KRhF6 (space group R-3); r2SCAN and HSE06; high-frequency dielectric constant: 2.55; ionic dielectric constant: 3.18; index of refraction: 1.60; birefringence Δn: 0.022; below-gap reflectance: 0.053; αel: 9.33 Å³ per formula unit
Ruddlesden–Popper Ba3Sn2O7, negative charge carriers (e⁻); r2SCAN with spin–orbit coupling; Seebeck coefficient at 300 K and a carrier concentration of 1e+18 cm⁻³: -373 uV/K; Seebeck coefficient at 300 K and a carrier concentration of 1e+19 cm⁻³: -186 uV/K; Seebeck coefficient at 300 K and a carrier concentration of 1e+20 cm⁻³: -59 uV/K
Ag1 In1 Se1 Te1 (space group Cc), temp. 300 K; r2SCAN+rVV10; lattice thermal conductivity κL: 0.96 W/mK; lattice thermal conductivity without isotope scattering: 0.96 W/mK; κph with boundary scattering for 100 nm grains: 0.68 W/mK; lattice thermal diffusivity: 0.73 mm²/s; isochoric heat capacity Cv: 1.32 MJ/(m³ K); heat-capacity-weighted anharmonic phonon linewidth as a percentage of frequency: 6.6
monoclinic silver antimony sulfide (space group C2/c), temp. 300 K; r2SCAN meta-GGA; frequency below which phonons contribute 50% of κL: 21 cm⁻¹; frequency below which phonons contribute 90% of κL: 88 cm⁻¹